At the r2SCAN meta-GGA level, an In atom (bonded to 6 O; 2.60 Å from the defect) at interstitial H (charge +1; as a hydroxyl; nearest metals Zn at 2.3 Å, Zn at 2.3 Å, Zn at 2.5 Å, In at 2.6 Å and Ga at 2.9 Å) in non-crystalline InGaZnO4 (remark: not checked against measurements; a learned potential made the glass; without the cell's charged background, about 0.2 eV higher per unit of positive charge; with the core hole its sign may differ) shows an initial-state ΔBE(In 1s) vs. the In mean in the defect-free film of -0.12 eV and an initial-state contribution to the In 1s binding energy shift, referenced to the same atom with no defect present of 0.24 eV.
At the r2SCAN meta-GGA level, an In atom (bonded to 6 O; to 5 O without the defect; 2.80 Å from the defect) at interstitial H (charge -1; as a hydroxyl; nearest metals Ga at 2.4 Å, In at 2.8 Å, In at 3.0 Å, In at 3.1 Å and In at 3.1 Å) in non-crystalline In–Ga–Zn oxide with [In]:[Ga]:[Zn] = 10:1:1 (remark: not checked against measurements; a learned potential made the glass; metals trap two of the electrons, and in HSE06 such forms are almost never as stable as charge +1; includes a lasting rearrangement of the glass; without the cell's charged background, about 0.2 eV higher per unit of positive charge; with the core hole its sign may differ) shows an initial-state ΔBE(In 1s) vs. the In mean in the defect-free film of -0.06 eV and an initial-state contribution to the In 1s binding energy shift, referenced to the same atom with no defect present of -0.16 eV.